According to hybrid DFT (HSE06), a near-interfacial Ge DB with three back bonds to Si in a stack of SiO₂ on strain-relaxed (001) Si₀.₇₅Ge₀.₂₅ (0.5 Å into the Si0.75Ge0.25 from interface 2, total charge 0, reaction: Ge-H → bare Ge + H in a nearby bond) (remark: one path at one site in one model; more than one step, with one saddle converged; this method missed its lab check) has a forward reaction barrier of 2.32 eV.